First-principles data

DFT-LDA gives Au in Fm-3m a density of states within about 0.4 eV of the Fermi level of 0.280 states/eV per atom. optB88-vdW predicts that RuRh2In2Ga in I4/mmm has a density of states within about 0.4 eV of the Fermi level of 0.447 states/eV per atom.